Computed values

ωB97M-V//ωB97X-D3(BJ) gives the gas-phase reaction Ru(tmm)(CO)2 + Si(OH)(CH3)(OSiH3)2 → RuH(OSi(CH3)(OSiH3)2)(tmm)(CO)2 (second reactant: a molecular model of a silanol beside a methyl; surface modeled: a low-k organosilicate; tmm: trimethylenemethane) (remark: not checked against measurements; the pair has a much lower bound form, so the molecule may stay on the site instead; a species has a lower, rearranged form; a species is a high-lying triplet, not what would really form) an enthalpy change from reactants to products at 298 K of 133.3 kJ/mol, a Gibbs free energy of reaction at 100 °C and 1 bar of 200.5 kJ/mol, a Gibbs free energy of reaction at 200 °C and 1 bar of 219.2 kJ/mol, a Gibbs free energy of reaction at 300 °C and 1 bar of 237.6 kJ/mol and a Gibbs free energy of reaction at 400 °C and 1 bar of 255.8 kJ/mol. HSE06 predicts that an O atom (bonded to 2 Al at 1.77 to 1.90 Å and 1 Ga at 1.86 Å; 0.4 Å into the amorphous Al2O3 from the interface) in a stack of a-Al₂O₃/a-InGaZn₄O₇ stack (remark: one small model of the interface) has an oxygen partial atomic charge (IAO scheme, ground state) of -0.86 e. r²SCAN-D4//ωB97X-D3(BJ) gives gaseous SiH3(CH2tBu) (name: (neopentyl)silane) (remark: not checked against measurements) a vertical ionization energy of 9.99 eV and an adiabatic ionization energy (AIE) of 9.14 eV. PBEsol gives a TiO₂/ZrO₂ superlattice (rutile phase, (001) stacking) (2/2 periodicity in cation planes, lattice fixed at its zero-stress parameters, space group I4̄, directions as in ideal rutile with a ≤ b, single domain at T = 0 K) (remark: the same calculation in r2SCAN+rVV10 missed its lab check; undoped rutile TiO2 comes out much too soft) an average static dielectric constant of 67.1, an out-of-plane static dielectric constant of 63.2, a static εr (E ∥ a) of 69.0, a static permittivity in the b direction of 69.0 and a static dielectric tensor component εcc of 63.2. ωB97M-V//ωB97X-D3(BJ) gives the fragmentation of HfI into hafnium and iodine atoms in the vapor phase (remark: not checked against measurements; includes a large, rough spin-orbit shift; an atom's spin-orbit lowering may be too small) a bond dissociation energy D_0 of 3.34 eV. r²SCAN ΔSCF gives a nitrogen–nitrogen defect pair (NS–NS) in molybdenite (MoS₂) [P6₃/mmc, #194] (2H polytype, at the measured lattice, charge 0, atom: N with 1 N at 1.53 Å and 3 Mo at 2.03 Å, part of the defect) (remark: such values missed their lab check) a N 1s core-level shift with respect to N_S in the -1 charge state of 2.59 eV, an initial-state N 1s binding-energy shift with respect to the N_S defect with charge -1 of 2.17 eV and a final-state screening term in ΔEB(N 1s) relative to N_S(q = -1) of 0.42 eV. ωB97M-V//ωB97X-D3(BJ) predicts that the gas-phase dissociative electron attachment e⁻ + Re(OMe) → Re + OCH3⁻ (remark: not checked against measurements) has a minimum energy thermochemically required for the reaction at 0 K of 1.28 eV. LC-ωPBE-D3(BJ)/SMD//B3LYP-D4 gives the aqueous reaction H2O2 + GeH2(OH)(GeH3) → H2O + GeH2(OOH)(GeH3) (undissociated molecules at 1 mol/L in pure water, no explicit solvent) (remark: checked against only a few measurements) a ΔG_rxn at 25 °C of 8.2 kJ/mol. PBEsol + non-self-consistent spin-orbit coupling on rescaled r²SCAN geometries predicts that a free-standing 1.33 nm thick (100) film of Rh [Fm3̄m, #225] (d = 7 ML, current parallel to [001], T = 300 K) (remark: not checked against measurements) has a ballistic electrical conductance per unit transverse length of 30.7 G₀/nm, an area-normalized ballistic conductance of 1.80 ×10¹⁵ S/m², a specific ballistic conductance (G/A) divided by its bulk value of 0.768 and a σ/σ_bulk in the constant relaxation time approximation with τ = τ_bulk of 0.578. rev-vdW-DF2 gives NiCp adsorbed on Al/Ni-terminated NiAl(110) precovered with 12.2 Al per nm² (1.64 nm² cell) (remark: this method missed its lab check on clean surfaces) a formation energy relative to Ni(s), CH₄(g) and H₂(g) of 4.07 eV. HSE06 gives germanium substituting for boron (GeB) in hexagonal BN (remark: this method missed its lab check) a highest stable defect charge state of 1 e and a lowest stable charge state q of -1 e. RPBE//rev-vdW-DF2 gives fluorite-type CoSi₂ [Fm3̄m, #225] a heat of formation at 298 K from harmonic phonons of -0.419 eV/atom. r2SCAN gives an O vacancy (charge +1; the missing O was bonded to 2 In, 1 Ga and 1 Zn; nearest metals In at 2.1 Å, In at 2.2 Å, Ga at 2.4 Å, Zn at 2.5 Å and In at 3.2 Å) in am-InGaZnO₄ (remark: not checked against measurements; a learned potential made the glass; this form is never the stable one in HSE06) an RMS field spread σB of the whole In, Ga and H EPR hyperfine pattern about its center of gravity of 290.3 mT, a square root of the second central moment of the full EPR spectrum due to In, Ga and H hyperfine interactions without the nucleus contributing most of 136.5 mT and a spin participation number divided by the number of atoms in the cell (N ≈ 170) of 0.061. rev-vdW-DF2//r²SCAN+rVV10 gives the reaction SiMe(NMe2)3 → SiC7H21N3(H)* (in which the surface's O-H bond parts, with what it took from the surface in brackets; SiMe(NMe2)3 = tris(dimethylamino)(methyl)silane) on amorphous SiO₂ surface bearing 4.1 OH groups per nm² (1.45 nm² periodic slab model) (remark: r2SCAN+rVV10 missed its lab check on barriers; one patch of a glass that a learned potential made; the reference surface relaxed to a lower form; the slab has a lower form) a ΔETS (vs. separated reactants) of -0.93 eV. PBE0-D3(BJ)//ωB97X-D3(BJ) gives the gas-phase ion-pair formation e⁻ + RhCp(CO)(OH2) → Rh(CO)(OH2)⁺ + Cp⁻ + e⁻ (remark: not checked against measurements; a ground state's spin is unsure) a minimum energy thermochemically required for the reaction at 0 K of 8.08 eV. transition-state theory on r²SCAN+rVV10 predicts that the reaction [C2H3O2]* + MoCl5 → Cl* + [C2H3O2]MoCl4* at a full inhibitor layer of acetic acid (bound by AcOH → C2H3O2* + ½ H2; 7.4 per nm²), less one molecule per cell, on bare W(110) (1.48 nm² cell, gas at 10 Pa) (remark: not checked against measurements; an upper limit; each molecule is taken to wait as the bound ion; from a constrained structure, not a true saddle; the adsorbed precursor is ionized, so this holds only at about one per cell; the true top may be higher; with estimated vibrations) has a log10 of the forward prefactor in s⁻¹ at 400 °C, with the adsorbed state as the initial state of 11.4 and a log10 of the rate constant from the adsorbed state in s⁻¹ at 400 °C of -10.3.